DFT results

With r2SCAN+rVV10, we obtain for As1 Ba1 Rh1 Sr1 in Amm2 a formation enthalpy of -0.85 eV per atom. With r2SCAN+rVV10, we obtain for Cs2Rb3TlCl6 in C2/m a formation enthalpy of -2.09 eV per atom. Calculations on Ba3 Ge2 Si1 in Pnma with r²SCAN yield a formation enthalpy of -0.58 eV per atom. With r²SCAN, we obtain for Pd2Au3In2 in C2/m a formation enthalpy of -0.34 eV per atom.